Within r2SCAN+rVV10, the reaction F* + BF2* → BF3 (ligand's removal by a reducing agent's fragment; following BF3 → BF2* + F*; the grafted B is bonded to two Cu of the surface) on pristine Cu(111) surface (surface cell area 0.88 nm²) is found to have a B-F distance at the transition state (a bond that the reaction forms) of 2.02 Å, a B-Cu distance at the transition state (a bond that the reaction breaks, shorter of two) of 2.08 Å, a B-Cu distance at the transition state (a bond that the reaction breaks, longer of two) of 3.81 Å, a F-Cu distance at the transition state (a bond that the reaction breaks, shortest of 3) of 2.16 Å, a F-Cu distance at the transition state (a bond that the reaction breaks, longest of 3) of 2.18 Å and a lower bound on the transition state's imaginary frequency of 287 cm-1.